[r2SCAN] ZrPdAg in P6₃/mmc, No. 194: density of states within about 0.4 eV of the Fermi energy = 0.674 states/eV per atom
[OFR2] LaPt₃Al₂ in Cmcm, No. 63: density of states within about 0.4 eV of the Fermi energy = 0.456 states/eV per atom